DFT results

Ag$_8$Al in I4/mmm / r2SCAN+SOC / near-Fermi-level density of states (DOS, window half-width ≈ 0.4 eV) 0.266 states/eV per atom
BaCu$_2$Ga$_5$ in Immm, Ni$_\text{Cu}$ center, substituted fraction x = 1/8 / r²SCAN / near-Fermi-level density of states (DOS, window half-width ≈ 0.4 eV) 0.308 states/eV per atom
CaNi$_4$Sn$_6$ in I-42m / r2SCAN-L / near-Fermi-level density of states (DOS, window half-width ≈ 0.4 eV) 0.531 states/eV per atom
W$_5$Mo in P4/mmm / r²SCAN / near-Fermi-level density of states (DOS, window half-width ≈ 0.4 eV) 0.447 states/eV per atom
Ge4Si11C in Cm, neutral Si vacancy (site 7 of 11), 32-atom cell / DFT-LDA / near-Fermi-level density of states (DOS, window half-width ≈ 0.4 eV) 0.169 states/eV per atom
Ba$_4$Se$_2$IBr in P2/m / rev-vdW-DF2 / near-Fermi-level density of states (DOS, window half-width ≈ 0.4 eV) 0.490 states/eV per atom
gamma titanium aluminide, As$_\text{Al}$ center, x_As = 6.25% / HSE / near-Fermi-level density of states (DOS, window half-width ≈ 0.4 eV) 0.540 states/eV per atom
In$_4$Au$_3$SnBi in P3m1, Ge$_\text{In}$ center (site 4 of 4), substituted fraction x = 1/16 / GGA-PBEsol / near-Fermi-level density of states (DOS, window half-width ≈ 0.4 eV) 0.357 states/eV per atom
BaSrCa$_2$Pt in P4/mmm, neutral Ca$_\text{Ba}$ center, simulation box of 30 atoms / r2SCAN+rVV10 / near-Fermi-level density of states (DOS, window half-width ≈ 0.4 eV) 0.728 states/eV per atom
HfZr3Co4Ni4Zn4 in P-43m / HSE / near-Fermi-level density of states (DOS, window half-width ≈ 0.4 eV) 0.556 states/eV per atom
ZrMoZn$_4$ in F-43m, Nb$_\text{Mo}$ center, substituted fraction x = 1/4 / DFT-LDA / near-Fermi-level density of states (DOS, window half-width ≈ 0.4 eV) 0.767 states/eV per atom
Zr$_6$AlCrO$_2$ in Amm2 / HSE12s / near-Fermi-level density of states (DOS, window half-width ≈ 0.4 eV) 0.549 states/eV per atom / mixing energy relative to Zr$_3$AlO and Zr$_3$CrO in the Cmcm structure 9.755 meV atom⁻¹
Sr$_3$ScIn$_{12}$ in P4/mmm, Cd$_\text{In}$ center (site 3 of 5), substituted fraction x = 1/24 / GGA-PBEsol / near-Fermi-level density of states (DOS, window half-width ≈ 0.4 eV) 0.503 states/eV per atom
Cr$_4$ZnGaS$_8$ in I-4m2 / r²SCAN / near-Fermi-level density of states (DOS, window half-width ≈ 0.4 eV) 0.337 states/eV per atom / spin polarization ratio near the Fermi energy 53.98 % / highest spin moment of any atom 2.975 Bohr magnetons
Ga$_4$Al$_2$N$_5$As in P3m1, O$_\text{N}$ center (site 5 of 5), substituted fraction x = 1/15 / optB86b-vdW / near-Fermi-level density of states (DOS, window half-width ≈ 0.4 eV) 0.151 states/eV per atom
Ba2CuO3 in Immm, Sc substituting for Cu, 1 in 5 / optB88-vdW+U (remark: doubtful: a missing or small moment may come from starting with too little spin, or none) / near-Fermi-level density of states (DOS, window half-width ≈ 0.4 eV) 0.166 states/eV per atom
Zr2VCu3 in R-3m / LAK / near-Fermi-level density of states (DOS, window half-width ≈ 0.4 eV) 0.905 states/eV per atom / spin polarization ratio near the Fermi energy -4.85 % / highest spin moment of any atom 2.187 Bohr magnetons
YRuAl$_{11}$ in P-1, neutral V$_\text{Al}$ center (next to 10 Al), simulation box of 26 atoms / r2SCAN+SOC / near-Fermi-level density of states (DOS, window half-width ≈ 0.4 eV) 0.346 states/eV per atom
MnCoB$_2$ in Pmc2$_1$, neutral V$_\text{B}$ center (site 1 of 2), simulation box of 32 atoms / BEEF-vdW / near-Fermi-level density of states (DOS, window half-width ≈ 0.4 eV) 0.664 states/eV per atom / spin polarization ratio near the Fermi energy -41.23 % / total spin magnetic moment of the cell 19.56 Bohr magnetons / highest spin moment of any atom 2.454 Bohr magnetons
Ba$_2$RhCu$_2$ in R-3m, Ni$_\text{Cu}$ center, substituted fraction x = 1/14 / r²SCAN / near-Fermi-level density of states (DOS, window half-width ≈ 0.4 eV) 0.759 states/eV per atom
Ti$_3$HfCN$_3$ in Pm-3m, neutral N$_\text{i}$ center, simulation box of 32 atoms / GGA-PBEsol / near-Fermi-level density of states (DOS, window half-width ≈ 0.4 eV) 0.353 states/eV per atom
delta′-niobium mononitride in P6$_3$/mmc / GGA-PBEsol / near-Fermi-level density of states (DOS, window half-width ≈ 0.4 eV) 0.213 states/eV per atom
Sc$_2$RuAgC in P4/mmm, Fe$_\text{Ru}$ center, substituted fraction x = 1/6 / r²SCAN / near-Fermi-level density of states (DOS, window half-width ≈ 0.4 eV) 0.505 states/eV per atom / spin polarization ratio near the Fermi energy -5.89 % / total spin magnetic moment of the cell 0.953 Bohr magnetons / highest spin moment of any atom 1.739 Bohr magnetons
ZrCuGa in Pnma, Fe$_\text{Cu}$ center, substituted fraction x = 1/8 / DFT-LDA / near-Fermi-level density of states (DOS, window half-width ≈ 0.4 eV) 0.671 states/eV per atom
Ga$_6$Sn in P4/nbm / HSE (remark: doubtful) / near-Fermi-level density of states (DOS, window half-width ≈ 0.4 eV) 0.332 states/eV per atom
Y$_3$PtIn$_5$ in P31m / r²SCAN / near-Fermi-level density of states (DOS, window half-width ≈ 0.4 eV) 0.281 states/eV per atom
Ba$_2$YPd$_3$Sb$_4$ in C222, Pt$_\text{Pd}$ center (4-fold site), substituted fraction x = 1/9 / MS-PBEl / near-Fermi-level density of states (DOS, window half-width ≈ 0.4 eV) 0.366 states/eV per atom
α-titanium in P6$_3$/mmc, Ga$_\text{Ti}$ center, x_Ga = 5.56% / HSEsol / near-Fermi-level density of states (DOS, window half-width ≈ 0.4 eV) 0.637 states/eV per atom
BaCuO$_2$ (barium cuprate) in P4/mmm / HSE03 / near-Fermi-level density of states (DOS, window half-width ≈ 0.4 eV) 0.154 states/eV per atom
Be$_3$Nb in R-3m, neutral V$_\text{Nb}$ center (16-fold site), simulation box of 48 atoms / HSE / near-Fermi-level density of states (DOS, window half-width ≈ 0.4 eV) 0.263 states/eV per atom
Ta7Se12 in C2/m / HISS / near-Fermi-level density of states (DOS, window half-width ≈ 0.4 eV) 0.319 states/eV per atom
MnGe$_2$ in Fmmm / MS0 / near-Fermi-level density of states (DOS, window half-width ≈ 0.4 eV) 0.262 states/eV per atom / spin polarization ratio near the Fermi energy 57.63 % / highest spin moment of any atom 1.097 Bohr magnetons